Computed values

BP:Be (F-43m, [Be] = 1.3×10²¹ cm⁻³, 3.12% of the B sublattice), neutral dopants in a periodic supercell, undoped r2SCAN lattice parameters, without SOC by TASK on r2SCAN geometries (remark: not checked against measurements) -> shift on doping of the lowest level into which the conduction band edge splits 0.085 eV, spectral weight of the lowest level into which the conduction band edge splits 88 %, shift on doping of the second-lowest level into which the conduction band edge splits 0.232 eV, spectral weight of the second-lowest level into which the conduction band edge splits 10 %
ZnTe:Br (F-43m, [Br] = 1.1×10²¹ cm⁻³, 6.25% of the Te sublattice), periodic doping, neutral charge state, lattice vectors held at pristine r2SCAN+rVV10 values, SOC off by LAK on r2SCAN geometries (remark: not checked against measurements) -> shift on doping of the lowest level into which the conduction band edge splits -0.315 eV, spectral weight of the lowest level into which the conduction band edge splits 86 %, shift on doping of the second-lowest level into which the conduction band edge splits 0.442 eV, spectral weight of the second-lowest level into which the conduction band edge splits 9 %
AlSb:Ge (F-43m, [Ge] = 1.1×10²¹ cm⁻³, 6.25% of the Al sublattice), periodic doping, neutral charge state, lattice vectors held at pristine r2SCAN+rVV10 values, SOC off by TASK on r2SCAN geometries (remark: not checked against measurements) -> shift on doping of the lowest level into which the conduction band edge splits (minority spin) -0.541 eV, spectral weight of the lowest level into which the conduction band edge splits (minority spin) 16 %, shift on doping of the second-lowest level into which the conduction band edge splits (minority spin) 0.040 eV, spectral weight of the second-lowest level into which the conduction band edge splits (minority spin) 80 %
2H-WSe₂ (space group P63/mmc) with Br replacing 1.56% of the Se atoms (5.0×10²⁰ cm⁻³), layered bulk, neutral dopants in a periodic supercell, undoped r2SCAN+rVV10 lattice parameters, without SOC by TASK on r2SCAN+rVV10 geometries (remark: not checked against measurements; its carriers are neither clearly free nor bound; the conduction band edge is ill-defined) -> shift on doping of the lowest level into which the conduction band edge splits (majority spin) -0.175 eV, spectral weight of the lowest level into which the conduction band edge splits (majority spin) 28 %, shift on doping of the second-lowest level into which the conduction band edge splits (majority spin) -0.061 eV, spectral weight of the second-lowest level into which the conduction band edge splits (majority spin) 49 %, shift on doping of the third-lowest level into which the conduction band edge splits (majority spin) 0.067 eV, spectral weight of the third-lowest level into which the conduction band edge splits (majority spin) 8 %